Calculated properties

* amorphous In-Ga-Zn oxide (In:Ga:Zn = 5:1:6), 6 Ga atoms, defect-free, quenched sample 2: r2SCAN (remark: such values missed their lab check; a learned potential made the glass) mean size of the quadrupole coupling C_Q of ⁷¹Ga (over all) 18.4 MHz, mean size of the quadrupole coupling C_Q of ⁷¹Ga (over the 5 bonded to 4 O) 17.5 MHz
* gas-phase reaction Bi(NCO)3 → Bi(NCO)2 + NCO: a collision-limit estimate on r²SCAN-D4//PBE0-D3(BJ) (remark: not checked against measurements) log10 of an upper bound on the high-pressure rate constant in s⁻¹ (200 °C) -12.7, log10 of an upper bound on the high-pressure rate constant in s⁻¹ (300 °C) -7.2, log10 of an upper bound on the high-pressure rate constant in s⁻¹ (400 °C) -3.3
* the reaction Co(tmeda)Cl2(g) + 2 SiH3CH3(g) → CoSi2(s) + tmeda(g) + C2H4(g) + 3 H2(g) + 2 HCl(g), tmeda: tetramethylethylenediamine: RPBE//rev-vdW-DF2 (remark: this method missed its lab check, putting depositions too far uphill) electronic reaction energy 1.02 eV, reaction free energy with each gas at 1 bar (200 °C) -1.52 eV, reaction free energy with each gas at 1 bar (300 °C) -1.97 eV, reaction free energy with each gas at 1 bar (400 °C) -2.43 eV
* diamond cubic Si (Fd-3m), Ti on Si's site, in its lowest form at each charge: DD-r²SCAN transition level above valence band (0/-1) 0.97 eV, pressure coefficient of the transition level's height above the valence band (0/-1) 2 meV/GPa, pressure coefficient of the transition level's depth below the conduction band (0/-1) -19 meV/GPa [measured: Si (Fd-3m): defect level above the valence band = 0.26 eV (for Ti, acceptor)]
* RuSi (ruthenium monosilicide) (Pm3̄m), off-center C on the Si site: r2SCAN relaxation volume (216-site supercell) 0.4 Å³, distance from the defect atom to the nearest Si atom 1.81 Å, displacement of the C defect atom from the center of its site 1.46 Å, Bader charge of the C defect atom -1.43 e
* Si-terminated C49-TiSi₂(021) slab (cell edges a < c < b) with adsorbed SiCl₃I: detailed balance with unit sticking on r²SCAN+rVV10//rev-vdW-DF2 (remark: the same calculation in rev-vdW-DF2 missed its lab check on binding energies) log10 of the desorption rate constant in s⁻¹ (200 °C) 12.7, log10 of the desorption rate constant in s⁻¹ (300 °C) 13.3, log10 of the desorption rate constant in s⁻¹ (400 °C) 13.7
* gas-phase reaction CH2CHNH2 → CH2CH + NH2: rev-vdW-DF2//PBE0-D3(BJ) (remark: not checked against measurements) reaction enthalpy at 298 K 434.2 kJ/mol
* SiF₂I* → SiF₂* + I* on the Si-terminated TaSi₂(101̄2) surface: harmonic transition-state theory on r²SCAN+rVV10//rev-vdW-DF2 (remark: the same calculation in rev-vdW-DF2 missed its lab check on barriers; the surface itself rearranges) log10 of the backward rate constant in s⁻¹ (300 °C, per site at unit coverages) 8.5
* rutile TiO2 (P42/mnm), Cu on Ti's site, charge -2, spin 1/2, about C2h symmetry, nucleus: Ti with 6 O at 1.85 to 2.12 Å, 3.44 Å from the atom with the most spin, mean of 2 alike: HSE06 (remark: hardly checked against measurements for such a metal) principal ⁴⁷Ti hyperfine value (smallest in size) -0.26 MHz, principal ⁴⁷Ti hyperfine value (middle in size) -0.77 MHz, principal ⁴⁷Ti hyperfine value (largest in size) -1.36 MHz, core-polarization part of the isotropic ⁴⁷Ti hyperfine coupling 0.46 MHz
* wurtzite GaN alloyed with Sc at 50% of the cation sites, (0001) film at +2% biaxial strain, one quasi-random Ga24Sc24N48 cell: r²SCAN+rVV10 mean Born effective charge of Ga (perpendicular to c) 2.79 e, mean Born effective charge of Ga (along c) 2.92 e, mean Born effective charge of Sc (perpendicular to c) 3.07 e, mean Born effective charge of Sc (along c) 3.46 e, mean Born effective charge of N (perpendicular to c) -2.93 e, mean Born effective charge of N (along c) -3.19 e
* non-crystalline In–Ga–Zn oxide with [In]:[Ga]:[Zn] = 2:1:1, O atom (bonded to 1 In and 2 Ga; 3.51 Å from the defect) at an O vacancy (charge 0; the missing O was bonded to 1 In and 2 Ga; nearest metals Ga at 1.6 Å, Ga at 1.6 Å, In at 2.1 Å, Zn at 3.2 Å and In at 3.2 Å): HSE06 on r²SCAN geometries (remark: such values missed their lab check; a learned potential made the glass) quadrupole coupling C_Q of ¹⁷O 4.88 MHz
* amorphous HfO₂ bearing 6.7 OH groups per square nanometer, surface Hf atom (bonded to 6 O, and to S of the adsorbate; 3.3 Å below the adsorbate-free surface's top heavy atom) beside intact adsorbed H2S, coverage 0.84 per nm²: r²SCAN+rVV10 (remark: one small patch, and a learned potential made the glass) shortest bond length Hf-O 1.99 Å, longest bond length Hf-O 2.26 Å, bond length Hf-S (to the adsorbate) 3.04 Å